Calculated properties

Task: estimate the PBE result for tetragonal ordered Hf0.25Zr0.75O2 (I-42m, tetragonal) (at a pressure of 3 GPa).
Answer: mean electron mass 0.79 m_e

Task: estimate the PBEsol result for chalcopyrite As2MgSi.
Answer: mean electron mass 0.34 m_e

Q: What does r²SCAN give for TiRuO3 (R3c) (at 2.5 GPa)?
A: The mean electron mass is 1.39 m_e.

Q: What does PBEsol give for beta-Cu2HgI4 (I-42m) (+1.2% biaxial strain in the (100) plane)?
A: The mean electron mass is 0.16 m_e.

Task: estimate the PBEsol result for monoclinic AlGa2N3 (Cm, monoclinic) (biaxial ε∥ = +3%, (100) plane).
Answer: mean electron mass 0.20 m_e

Task: estimate the PW91 result for Ge3SiO8 (P2/m) (+2.4% biaxial strain in the (010) plane, other dimensions held).
Answer: mean electron mass 0.25 m_e

Q: What does vdW-DF-C09 give for cubic AlBa2O6Ta (Fm-3m, cubic)?
A: The mean electron mass is 0.83 m_e.

Q: What does LDA give for GaAl5P6 (P3m1) (on the lattice of GaAl5As6) (remark: doubtful)?
A: The mean electron mass is 0.15 m_e.

Task: estimate the PBE result for rhombohedral BiLi2NbO6 (R-3, rhombohedral) (biaxial ε∥ = +0.75%, (0001) plane).
Answer: mean electron mass 0.74 m_e

Task: estimate the PW91 result for tetragonal Ba3O2Se (I4/mmm, tetragonal).
Answer: mean electron mass 0.43 m_e

Task: estimate the PBEsol result for rhombohedral Na2NbO6Ta (R3, rhombohedral) (+1% strain applied along the [0001] axis).
Answer: mean electron mass 0.75 m_e

Q: What does PBE give for orthorhombic ordered W0.75Mo0.25O3 (Pmm2, orthorhombic) (under biaxial strain of -4.5% in the (001) plane, other dimensions fixed) (remark: doubtful: the gap is so narrow that the bands may be inverted)?
A: The mean electron mass is 0.24 m_e.

Q: What does PBEsol give for monoclinic AlGaSe3 (Cm, monoclinic)?
A: The mean electron mass is 0.17 m_e.

Q: What does vdW-DF give for Sr3V2O8 (R-3m) (+2.4% uniaxial strain along [0001], other dimensions held)?
A: The mean electron mass is 2.30 m_e.

Task: estimate the PBE+D3(BJ) result for rhombohedral Al7Te10 (R32, rhombohedral).
Answer: mean electron mass 0.81 m_e

Task: estimate the PBE result for perovskite GeMgO3 (Pnma, orthorhombic).
Answer: mean electron mass 0.39 m_e

Q: What does PBE give for orthorhombic Ba3O9Ti2Zr (Pmm2, orthorhombic) (at a pressure of 8 GPa)?
A: The mean electron mass is 0.73 m_e.

Q: What does GLLB-SC give for cubic O3SrZr (Pm-3m, cubic)?
A: The mean electron mass is 0.61 m_e.

Q: What does TASK give for cubic perovskite HfO3Pb?
A: The mean electron mass is 0.32 m_e.

Q: What does PBEsol give for an isolated sheet of MoTe2 (in-plane uniaxial ε = -0.8%, ⊥ shortest lattice translation) (remark: doubtful)?
A: The mean electron mass is 0.54 m_e.

Q: What does PBE+D3(BJ) give for 1T-HfSe2 (P-3m1) (remark: doubtful: the gap is so narrow that the bands may be inverted)?
A: The mean electron mass is 0.40 m_e.

Q: What does PBEsol give for cubic Ni4O8SiTi (F-43m, cubic)?
A: The mean electron mass is 1.74 m_e.

Q: What does GLLB-SC give for tetragonal InN3ScY (I4mm, tetragonal) (biaxial ε∥ = -2%, (100) plane) (remark: doubtful)?
A: The mean electron mass is 0.40 m_e.

Task: estimate the LDA (VWN) result for monoclinic GaN4ScY2 (Cm, monoclinic).
Answer: mean electron mass 0.31 m_e